Crystal & Symmetry & System & Theory & Remark & Theoretical lowest direct bandgap [eV] \\
\hline
Cd₄SeTe₃ & I4̄2m, No. 121 & - & LDA & - & 0.526 \\
Sn₂Cd₂AsP₃ & C2, No. 5 & - & HSE & - & 0.924 \\
Sn₂Pb₃Se₅ & R3̄m, No. 166 & - & HSE & - & 0.283 \\
ZrMoSn2S8 & C2/m & - & HSE12s+SOC & doubtful & 0.536 \\
Al₄GaN₅ & I4/m, No. 87 & uniaxial strain ε = +1.5% along [001] & LDA & - & 3.563 \\
Ra₂SeF₂ & I4/mmm, No. 139 & - & PBEsol+D4+SOC & - & 2.639 \\
K₂LiNaS₂ & C2, No. 5 & - & PBEsol+D3(BJ) & - & 2.222 \\
Hg2Mg4SeTe5 & P3m1 & - & GW (G₀W₀@r2SCAN) & - & 0.799 \\